Calculations on (cyclopentadienyl)trimethoxohafnium adsorbed on a full inhibitor layer of butanethiol (bound by BuSH + OH* → C4H9S* + H2O; 3.3 per nm²) on amorphous HfO2 surface bearing 6.7 OH groups per nm² (cell footprint 1.19 nm²) with ωB97M-V//r²SCAN+rVV10 (remark: not checked against measurements; one patch of a glass that a learned potential made) yield an adsorption energy of the intact molecule, negative when bound of -0.84 eV.
With rev-vdW-DF2//r²SCAN+rVV10, we obtain for the reaction [C4H9S]* + MoCl5 → Cl* + [C4H9S]MoCl4 at a full inhibitor layer of butanethiol (bound by BuSH → C4H9S* + ½ H2; 7.0 per nm²), less one molecule per cell, on bare Rh(111) (0.99 nm² cell) (remark: not checked against measurements; its electronic state is in doubt; r2SCAN+rVV10's magnetism here may be an artefact; the reference layer relaxed to a lower form) a reaction energy including product desorption, relative to the separated reactants of 0.69 eV.
Calculations on the initial uptake of (1-ethyl-1,4-cyclohexadiene)(ethylbenzene)ruthenium with no inhibitor on Si(100)-(2×1) with Cl-Si-Si-Cl dimers versus OH-terminated amorphous SiO2 (4.1 groups/nm²) (10 Pa precursor partial pressure) with transition-state theory on optB88-vdW//r²SCAN+rVV10 (no better than guessing on published processes) (remark: r2SCAN+rVV10 missed its lab check on sticking probabilities; first steps on ideal surfaces, not a film's selectivity; one patch of a glass that a learned potential made; the limits are for a further step that takes 1 s or no time; the reference surface relaxed to a lower form; the slab has a lower form; this approach missed its lab check on selectivity; uptake on Cl-terminated Si may be too low; uptake on SiO2 is rough) yield a log10 uptake rate ratio (Cl-terminated Si/SiO2, 350 °C, upper bound) of -7.4.
With RPBE//r²SCAN+rVV10, we obtain for H2O adsorbed on a full inhibitor layer of pyridine (bound by pyridine → C5H4N* + H*; 3.8 per nm²) on bare (001) face of TiSi2 in the C54 structure (Strukturbericht notation) (cell footprint 1.57 nm²) (remark: r2SCAN+rVV10 missed its lab check on layers' densities and losses; the slab has a lower form) an adsorption energy of the intact molecule, negative when bound of 0.17 eV.
Calculations on the reaction [C2F3O2]* + Ru(tmm)(CO)3 → [C2F3O2]Ru(tmm)(CO)2* + CO (Ru(tmm)(CO)3 = tricarbonyl(trimethylenemethane)ruthenium) at a full inhibitor layer of CF3COOH (bound by CF3COOH → C2O2F3* + ½ H2; 6.1 per nm²) on bare copper(111) (1.48 nm² supercell, gas pressure 10 Pa) with transition-state theory on r²SCAN+rVV10 (remark: not checked against measurements; a higher saddle may lie on the way; a spectator ligand has slipped on or left its metal; with estimated vibrations) yield a log10 of the net rate per site in s⁻¹ at 150 °C, for this reaction in the absence of competing ones of -30.2, a log10 of the net rate per site in s⁻¹ at 250 °C, for this reaction in the absence of competing ones of -24.6 and a log10 of the net rate per site in s⁻¹ at 350 °C, for this reaction in the absence of competing ones of -20.8.
Calculations on the reaction [C6H6N]* + HfI4 → I* + [C6H6N]HfI3* at a full inhibitor layer of aniline (bound by aniline → C6H6N* + ½ H2; 2.7 per nm²) on bare tungsten(110) (cell footprint 1.48 nm²) with r²SCAN+rVV10 (remark: not checked against measurements) yield an energy of the adsorbed products relative to the separated reactants of -1.71 eV.
Calculations on the reaction O-H* + Ir(MeCp)(chd) → O-Ir(chd)* + MeCpH (Ir(MeCp)(chd) = (1,3-cyclohexadiene)(methylcyclopentadienyl)iridium) on SiOCH, modeled as methylated amorphous SiO2 with 2.8 Si-CH3 and 1.4 OH per nm² (cell footprint 1.45 nm²) with optB88-vdW//r²SCAN+rVV10 (remark: not checked against measurements; one patch of a glass that a learned potential made; the slab may have a lower form) yield an energy of the adsorbed products relative to the separated reactants of -0.39 eV, a reaction energy including product desorption, relative to the separated reactants of 1.03 eV, an annealed-surface reaction energy, separated reactants to separated products of 0.81 eV and a desorption energy of the gaseous by-product of 1.42 eV.
With ωB97M-V//r²SCAN+rVV10, we obtain for the reaction Mo(CO)6 → Mo(CO)5* + CO at a full inhibitor layer of octylphosphonic acid (bound by OctPO3H2 + NH2* → PC8H18O3* + NH3; 4.3 per nm²), less one molecule per cell, on amorphous Si3N4 with surface densities of 4.3 NH2 and 4.3 NH per nm² (cell footprint 1.16 nm²) (remark: not checked against measurements; a structure isn't fully relaxed; from a constrained structure, not a true saddle; its edge-sharing tetrahedra may be unusually reactive; one patch of a glass that a learned potential made; the reference layer relaxed to a lower form; the slab has a lower form) an apparent activation energy relative to the separated reactants of 5.46 eV, a transition-state energy relative to the adsorbed state of 6.00 eV and a ΔE_TS, inhibited minus uninhibited surface, each at its best site of 4.89 eV.
With transition-state theory on rev-vdW-DF2//r²SCAN+rVV10, we obtain for H2 adsorbed on amorphous TiO2 with 4.1 OH per nm², carrying the product of O-H* + MoO2Br2 → O-MoO2Br* + HBr (1.46 nm² supercell, gas pressure 10 Pa) (remark: not checked against measurements; one patch of a glass that a learned potential made; the precursor's own reaction is doubtful) a common logarithm of the fraction of sites occupied by the intact molecule at equilibrium at 250 °C, disregarding reactions of -7.4.
Calculations on the reaction MoCl5 → MoCl4* + Cl* at a full inhibitor layer of aniline (bound by aniline + OH* → C6H6N* + H2O; 3.8 per nm²), less one molecule per cell, on amorphous RuO2 film on Ru(0001) bearing 3.8 OH/nm² (model of the native oxide on Ru) (cell footprint 1.57 nm²) with optB88-vdW//r²SCAN+rVV10 (remark: not checked against measurements; from a constrained structure, not a true saddle; its electronic state is in doubt; one patch of a glass that a learned potential made) yield an apparent activation energy relative to the separated reactants of -2.31 eV and a ΔE_TS, inhibited minus uninhibited surface, each at its best site of -0.32 eV.
With transition-state theory on rev-vdW-DF2//r²SCAN+rVV10, we obtain for the reaction MoCl5 → MoCl4* + Cl* at a full inhibitor layer of benzenethiol (bound by PhSH → C6H5S* + ½ H2; 2.8 per nm²) on pristine (100) surface of TiN (1.78 nm² supercell, gas pressure 10 Pa) (remark: not checked against measurements; a lower path may exist; from a constrained structure, not a true saddle; the inhibitors move aside, over an unknown barrier; the rate leaves out the wait in a deeper state, so may be far too fast; the top may be a constrained point on the way into the layer; with estimated vibrations) a log10 of the net rate per site in s⁻¹ at 250 °C, for this reaction in the absence of competing ones of -5.0, a log10 of the net rate per site in s⁻¹ at 400 °C, for this reaction in the absence of competing ones of -0.7 and a log10 of the net rate per site in s⁻¹ at 550 °C, for this reaction in the absence of competing ones of -0.5.
With transition-state theory on r²SCAN+rVV10, we obtain for the reaction O-[C3H9Si]* + MoCl5 → O-MoCl4* + [C3H9Si]Cl at a full inhibitor layer of (dimethylamino)trimethylsilane (bound by SiMe3(NMe2) + H* → SiC3H9* + C2H7N; 2.7 per nm²) on amorphous MoO3 with 4.1 OH per nm² (a model of molybdenum's native oxide) (1.46 nm² cell, gas at 10 Pa) (remark: not checked against measurements; an unconfirmed saddle; one patch of a glass that a learned potential made; with estimated vibrations) a log10 of the net rate per site in s⁻¹ at 250 °C, for this reaction in the absence of competing ones of -22.4, a log10 of the net rate per site in s⁻¹ at 400 °C, for this reaction in the absence of competing ones of -17.5 and a log10 of the net rate per site in s⁻¹ at 550 °C, for this reaction in the absence of competing ones of -14.3.
Calculations on the reaction Hf(MeCp)2Me(OMe) → C14H19HfO* + H* (by C-H scission; Hf(MeCp)2Me(OMe) = methoxo(methyl)bis(methylcyclopentadienyl)hafnium) on bare platinum(111) (cell footprint 1.07 nm²) with r²SCAN+rVV10 (remark: not checked against measurements; its electronic state is in doubt) yield an energy of the adsorbed products relative to the separated reactants of -2.42 eV.
With transition-state theory on rev-vdW-DF2//r²SCAN+rVV10, we obtain for the reaction Ge-H* + RuO4 → Ge-(RuO4·H)* on Ge(100)-(2×1) with H-Ge-Ge-H surface dimers (one H per dimer atom) (1.28 nm² supercell, gas pressure 10 Pa) (remark: this method missed its lab check on sticking probabilities; a lower path may exist; an electron probably moves on adsorption; the path was followed in a higher electronic state) a log10 of the net rate per site in s⁻¹ at 150 °C, for this reaction in the absence of competing ones of 4.3, a log10 of the net rate per site in s⁻¹ at 250 °C, for this reaction in the absence of competing ones of 4.0, a log10 of the net rate per site in s⁻¹ at 350 °C, for this reaction in the absence of competing ones of 3.8 and a log10 of the net rate per site in s⁻¹ at 450 °C, for this reaction in the absence of competing ones of 2.6.
With transition-state theory on rev-vdW-DF2//r²SCAN+rVV10, we obtain for tetrakis(dimethylamido)hafnium adsorbed on a full inhibitor layer of octylphosphonic acid (bound by OctPO3H2 → PC8H18O3* + ½ H2; 5.7 per nm²) on bare Ru(0001) (1.57 nm² cell, gas at 10 Pa) (remark: not checked against measurements; with estimated vibrations) a common logarithm of the fraction of sites occupied by the intact molecule at equilibrium at 250 °C, disregarding reactions of -11.1.
With optB88-vdW//r²SCAN+rVV10, we obtain for the reaction Hf(NMe2)4 → C8H23HfN4* + H* (by C-H scission, on the surface's metal atoms; Hf(NMe2)4 = tetrakis(dimethylamido)hafnium) at a full inhibitor layer of 3-hexyne (bound by hexyne → C6H9* + ½ H2; 3.2 per nm²), less one molecule per cell, on bare cubic TaN(100), distorted (cell footprint 1.54 nm²) (remark: not checked against measurements; an unconfirmed saddle; its electronic state is in doubt; the ideal slab's distortion is peculiar to this cell) an apparent activation energy relative to the separated reactants of -0.17 eV, a transition-state energy relative to the adsorbed state of 1.07 eV and a ΔE_TS, inhibited minus uninhibited surface, each at its best site of 2.79 eV.
Calculations on the reaction O-H* + Ru(dmbd)(CO)3 → O-Ru(CO)3(dmbd·H)* (Ru(dmbd)(CO)3 = tricarbonyl(2,3-dimethylbutadiene)ruthenium) on Si(100)-(2×1):OH,H (one pair per dimer, OH confined to one side of the dimer row) (1.18 nm² supercell, gas pressure 10 Pa) with transition-state theory on optB88-vdW//r²SCAN+rVV10 (remark: r2SCAN+rVV10 missed its lab check on sticking probabilities; the product can fall back, so it assumes a further step that takes 1 s; the saddle may be that of another motion) yield a log10 of the net rate per site in s⁻¹ at 150 °C, for this reaction in the absence of competing ones of -9.4, a log10 of the net rate per site in s⁻¹ at 250 °C, for this reaction in the absence of competing ones of -10.6, a log10 of the net rate per site in s⁻¹ at 350 °C, for this reaction in the absence of competing ones of -11.3 and a log10 of the net rate per site in s⁻¹ at 450 °C, for this reaction in the absence of competing ones of -11.9.
Calculations on the reaction CoCp2 → Co(C5H5)* + C5H5* (CoCp2 = bis(cyclopentadienyl)cobalt) at a full inhibitor layer of butanethiol (bound by BuSH → C4H9S* + ½ H2; 6.1 per nm²) on bare cobalt(0001) (1.47 nm² supercell, gas pressure 10 Pa) with transition-state theory on rev-vdW-DF2//r²SCAN+rVV10 (remark: not checked against measurements; a surface atom is drawn up, over an unknown barrier; from a constrained structure, not a true saddle; its electronic state is in doubt; with estimated vibrations) yield a log10 of the forward rate constant from the adsorbed state (s⁻¹) at 250 °C of -35.9.
Calculations on the reaction Ru(tmm)(CO)3 → C7H5O3Ru* + H* (by C-H scission; Ru(tmm)(CO)3 = tricarbonyl(trimethylenemethane)ruthenium) at a full inhibitor layer of butanethiol (bound by BuSH + OH* → C4H9S* + H2O; 5.7 per nm²) on (0001) surface of wurtzite CoO bearing 5.7 bridging OH groups per square nanometre, representing cobalt native oxide (1.40 nm² supercell, gas pressure 10 Pa) with transition-state theory on HSE06-D3(BJ)//r²SCAN+rVV10 (remark: not checked against measurements; a structure isn't fully relaxed; from a constrained structure, not a true saddle; the final products' energy is unknown; with estimated vibrations) yield a log10 of the net rate per site in s⁻¹ at 150 °C, for this reaction in the absence of competing ones of -79.2, a log10 of the net rate per site in s⁻¹ at 250 °C, for this reaction in the absence of competing ones of -64.2 and a log10 of the net rate per site in s⁻¹ at 350 °C, for this reaction in the absence of competing ones of -54.0.
Calculations on the reaction Ge-H* + MoOCl4 → Ge-(MoOCl4·H)* on Si0.5Ge0.5(100) surface with each dimer's Si bearing OH and its Ge bearing H, on alternate sides of the dimer row (cell footprint 1.22 nm²) with rev-vdW-DF2//r²SCAN+rVV10 (remark: r2SCAN+rVV10 missed its lab check on barriers; one random arrangement of the alloy) yield an apparent activation energy relative to the separated reactants of -0.43 eV.
Calculations on the reaction MoH(C5H5)2* + H2 → MoH2(C5H5)* + CpH on O-MoH(C5H5)2*-modified a-Ta2O5 (4.7 OH per square nanometre), the chemisorbed product of O-H* + MoCp2H2 → O-MoH(C5H5)2* + H2 (cell footprint 1.27 nm²) with r²SCAN+rVV10 (remark: not checked against measurements; one patch of a glass that a learned potential made; the precursor's own reaction is doubtful; the slab has a lower form) yield a transition-state energy relative to the adsorbed state of 1.99 eV, an apparent activation energy relative to the separated reactants of 1.92 eV, an energy of the adsorbed products relative to the separated reactants of 0.55 eV, a reaction energy including product desorption, relative to the separated reactants of 2.17 eV, an annealed-surface reaction energy, separated reactants to separated products of 1.95 eV and a desorption energy of the gaseous by-product of 1.62 eV.
With transition-state theory on HSE06-D3(BJ)//r²SCAN+rVV10, we obtain for MoCl5 adsorbed on a full inhibitor layer of trimethoxy(propyl)silane (bound by Si(nPr)(OMe)3 + H* → SiC5H13O2* + CH4O; 2.0 per nm²), less one molecule per cell, on a-WO3 surface (4.1 OH nm⁻²) representing the native oxide of tungsten (1.46 nm² supercell, gas pressure 10 Pa) (remark: not checked against measurements; one patch of a glass that a learned potential made; with estimated vibrations) a common logarithm of the fraction of sites occupied by the intact molecule at equilibrium at 400 °C, disregarding reactions of -5.9.
Calculations on the reaction Ru(EtCp)2 → Ru(EtCp)* + EtCp* (Ru(EtCp)2 = bis(ethylcyclopentadienyl)ruthenium) at a full inhibitor layer of butanethiol (bound by BuSH → C4H9S* + H*; 4.4 per nm²), less one molecule per cell, on clean NiSi(010) (Pnma setting, b the shortest axis) (1.13 nm² supercell, gas pressure 10 Pa) with transition-state theory on optB88-vdW//r²SCAN+rVV10 (remark: not checked against measurements; from a constrained structure, not a true saddle; the reference layer relaxed to a lower form; the slab has a lower form; with estimated vibrations) yield a log10 of the forward rate constant from the adsorbed state (s⁻¹) at 250 °C of -28.4.
With transition-state theory on HSE06-D3(BJ)//r²SCAN+rVV10, we obtain for the reaction O-H* + Zr(NMe2)4 → O-Zr(NMe2)3* + HNMe2 (Zr(NMe2)4 = tetrakis(dimethylamido)zirconium) at a full inhibitor layer of aniline (bound by aniline + OH* → C6H6N* + H2O; 2.3 per nm²), less one molecule per cell, on hydroxylated m-ZrO2(-111) slab carrying 4.5 bridging OH per nm² (1.33 nm² supercell, gas pressure 10 Pa) (remark: not checked against measurements; other bonds change too; with estimated vibrations) an activation energy for reaction out of the adsorbed state from the Arrhenius equation at 250 °C of 0.02 eV, a log10 of the forward rate constant from the adsorbed state (s⁻¹) at 250 °C of 12.9, a lg(k_rev/s⁻¹), T = 250 °C of 12.3 and a log10 of the reaction probability at 250 °C of 0.0.